First-principles data

CrSn2 [Fddd, no. 70] | PBEsol+DMFT (remark: not the ground state) | largest lasting moment of a d shell in the paramagnet 3.492 μB | largest instantaneous moment of a d shell 3.729 μB
MoSeTe [Pnnm, no. 58] | HSE06+D3 | volume 23 Å³ per atom
Ga5Al3N4P4 [R3m, no. 160], neutral gallium on the aluminum site (next to 3 N and 1 P), 48-atom cell | r2SCAN | mean outward shift of the defect site's first shell of neighbours 0.060 Å | largest shift of a host atom 0.067 Å
rock-salt MgSe [Fm-3m], Mn substituting for Mg, 1 in 27 | DD-r2SCANH | net spin moment of the cell 5 μB | largest spin moment on one atom 4.517 μB
FrNbF6 (11-20) surface [R-3, no. 148], 12.2 Å film | r2SCAN | surface energy 0.1 J/m²
AuGaSe2 [I-42m] | PBEsol | formation energy -0.3 eV per atom
Ti2CO [I41/amd], (110) surface, 4.5 Å film | HSE06 | work function 3.1 eV
HfZr4Se10 [C2/m, no. 12], sheet, 2 layers | r2SCAN+D3(BJ)-ATM | hole mass (harmonic mean over directions) 0.206 m_e
V8Mo (100) surface [I4/mmm, no. 139], 17.9 Å film | r2SCAN | mean distance to the nearest neighbour 2.539 Å | distance between the film's outermost nuclei 16.17 Å | shortest distance between two atoms 2.450 Å
P2S5 [C2/c], Cl substituting for S (site 2 of 3), 1 in 40 | r2SCAN+rVV10 | net spin moment of the cell 1 μB | largest spin moment on one atom 0.177 μB
Co3Si, (100) film, about 8 Å thick, with Fe for the outermost Co | HSE12s (remark: doubtful: the cells may differ in a second way, such as a distortion that only some of them made, so their differences needn't come from the stated change) | largest spin moment on one atom 3.346 μB
Rh4CoAl5 (110) surface [P4/mmm, no. 123], 8.3 Å film | HISS (remark: doubtful) | work function 4.8 eV